polar orthorhombic (Pca21) ZrO2 with Ga on 6.25% of the cation sites and compensating vacancies on 1.56% of the O sites, (001) film with εxx = εyy = -2% in the film plane, one quasirandom Zr30Ga2O63 supercell, monodomain, index 1 for the long axis, index 3 for the polarization direction relative to fluorite by r²SCAN (remark: not checked against measurements; functionals disagree widely) → effective piezoelectric coefficient d33,f of a clamped film along the film normal -0.80 pm/V
aq. reaction producing GeH3(NH2) + GeCl(OH)3 from HCl + Ge(OH)3(NHGeH3), 1 M undissociated species in pure water, implicit solvent only by LC-ωPBE-D3(BJ)/SMD//B3LYP-D4 (remark: checked against only a few measurements) → Gibbs free energy of reaction at 25 °C -35.7 kJ/mol
wurtzite ZnO [P63mc], Cu on Zn's site next to F on O's site, charge +1, spin 1/2, about Cs symmetry, nucleus: Zn with 4 O at 1.96 to 2.01 Å, 3.15 Å from the atom with the most spin, mean of 2 alike by PBEsol on HSE06 geometries → zinc-67 nuclear quadrupole coupling constant (NQCC) 8.68 MHz, spin-up minus spin-down electron count in the atom's Voronoi cell 0.010 electrons
45° (-3 0 -1)/(5 -3 4) asymmetric grain boundary in C11b MoSi2 by RPBE (remark: not checked against measurements) → grain boundary energy per unit area 1.84 J m⁻²
formation of HCl* and Ir* from IrCl* and H* on the Si-terminated (011) surface of IrSi (lattice constants b < a < c) by harmonic transition-state theory on r2SCAN+rVV10//rev-vdW-DF2 (remark: the same calculation in rev-vdW-DF2 missed its lab check on barriers; only an estimate, as no saddle converged) → base-10 logarithm of the per-site forward rate constant in s⁻¹ at 200 °C and unit coverages -6.9, base-10 logarithm of the per-site forward rate constant in s⁻¹ at 300 °C and unit coverages -3.4, base-10 logarithm of the per-site forward rate constant in s⁻¹ at 400 °C and unit coverages -1.0, log10 of the reverse rate constant in s⁻¹ at 300 °C, per site at unit coverages 10.8
m-hafnium oxide, C replacing O neighboring the H interstitial (C_O–H_i), 3-coordinate O site, mean O–Hf bond length 2.08 Å, spin-only moments 0 μB (charge +1) and 1 μB (charge 0) by HSE06 (remark: it has rearranged away from the named sites; a lower electronic state was found; one charge is never the lowest (negative U); from an extrapolated curve; such values missed their lab check) → energy released on relaxing charge state 0 from the equilibrium geometry of charge state +1 to its own 3.42 eV
amorphous ternary oxide containing indium and zinc in a mole ratio of 1 to 3, Zn atom (bonded to 5 O; 3.44 Å from the defect) at interstitial H (charge +1; as a hydroxyl; nearest metals Zn at 2.5 Å, Zn at 2.5 Å, Zn at 2.6 Å, Zn at 2.6 Å and Zn at 2.6 Å) by r²SCAN (remark: such values missed their lab check; a learned potential made the glass; includes a lasting rearrangement of the glass) → ⁶⁷Zn quadrupole coupling constant (C_Q) 18.6 MHz, EFG asymmetry parameter η 0.34
gaseous OsO4, name: osmium tetroxide by ωB97X-D3(BJ) → centre-to-ligand Os–O distance 1.685 Å, smallest angle between two Os–O bonds at the same Os atom 109 °, ∠(O–Os–O)_max 110 °
PtAl [P213], free-standing 1.2 nm diameter [100] nanowire, 38 atoms per repeat, as Al19Pt19, 300 K, current along the wire by RPBE on rescaled r2SCAN geometries (remark: not checked against measurements) → ballistic-limit conductance (chemical potential shift Δμ = -0.2 eV) 3.42 G₀, ballistic-limit conductance (chemical potential shift Δμ = -0.1 eV) 2.88 G₀, ballistic-limit conductance (chemical potential shift Δμ = +0.1 eV) 3.81 G₀, ballistic-limit conductance (chemical potential shift Δμ = +0.2 eV) 3.69 G₀
low-density amorphous form of SiO2, one CH4 molecule by r2SCAN+rVV10 (remark: not checked against measurements; the glass is a bond-switching model) → median Ea for permeation (highest transition state on the easiest route through the glass vs. the free gas, n = 5 cells) 0.09 eV, ZPVE-corrected permeation energy barrier (top of the easiest percolation path through the glass, free gas taken as zero, median over 5 cells) 0.16 eV, median Ea for diffusion (highest transition state on the easiest route through the glass vs. the most stable site, n = 5 cells) 0.43 eV, ZPE-corrected diffusion barrier (highest point on the lowest-barrier path through the glass, relative to the most stable site, median of 5 cells) 0.47 eV
amorphous ternary oxide containing gallium and zinc in a mole ratio of 5 to 1, Ga atom (bonded to 5 O; 3.19 Å from the defect) at an O vacancy holding two H (charge +2; as one H on metal and a hydroxyl; the missing O was bonded to 2 Ga and 2 Zn; nearest metals Ga at 1.8 Å, Zn at 2.2 Å, Ga at 2.3 Å, Zn at 2.5 Å and Ga at 3.2 Å) by r²SCAN (remark: such values missed their lab check; a learned potential made the glass) → ⁷¹Ga QCC (C_Q) -19.2 MHz, EFG asymmetry parameter η 0.65
CsCl-type ZnRh, (001)-oriented single crystal, current in the (001) plane at 90° to [100], completely diffuse boundary scattering at the surfaces by r2SCAN + a Boltzmann size-effect model (remark: not checked against measurements; its bulk resistivity comes from a calculation that missed its lab check) → thin-film resistivity at 295 K and 5 nm thickness 13.0 micro-ohm cm, thin-film resistivity at 295 K and 10 nm thickness 9.01 micro-ohm cm, thin-film resistivity at 295 K and 20 nm thickness 6.75 micro-ohm cm
gaseous neopentasilane (Si5H12), Si atom (bonded to 3 H and Si; one of 4 alike), one molecule in free space by r2SCAN on r2SCAN+rVV10 geometries → ground-state QTAIM charge of Si 1.91 e, QTAIM charge of Si in the presence of the core hole, including the hole's charge 0.90 e
bare rutile SnO2(110), Hf atom (in Cl3Hf; bonded to 3 Cl, and to 3 O of the surface) of the adsorbed product of the step HfCl4 → HfCl3* + Cl*, coverage 0.78 per nm² by HSE06 ΔSCF on r2SCAN+rVV10 geometries (remark: not checked against measurements; the product may have lower forms; less sure for a transition metal in a compound) → Hf 4f7/2 CLS relative to Hf coordinated to 4 Cl in an isolated HfCl4 molecule -0.63 eV
perovskite CaTiO3 with 2 La for Ca and 1 Ca vacancy in 8 formula units, lowest arrangement found, stress-free, space group Pmm2, pseudocubic axes a ≤ b ≤ c by r2SCAN+rVV10 (remark: not checked against measurements; the perovskite cell's tilts and polarity may come from its cation order) → average bond angle at the anions bridging octahedra 156.1 °
ZrO2 (amorphous) contacted on both sides by TiN(001), Zr atom (bonded to 5 O at 1.98 to 2.29 Å and 1 N at 2.26 Å; 2.3 Å into the amorphous ZrO2 from the electrode's outer plane) in a stack by LAK ΔSCF on r2SCAN geometries (remark: atoms' shifts narrowly missed their lab check; one small model of the interface; the stack has a lower, rebuilt form; a final state screened by an electron from the metal, up to 1 eV under the poorly screened one; the oxide's binding energies are probably too high) → ΔEB(Zr 3d) relative to ZrF4 vapor (solid referred to the Fermi level, vapor to the vacuum level) -9.36 eV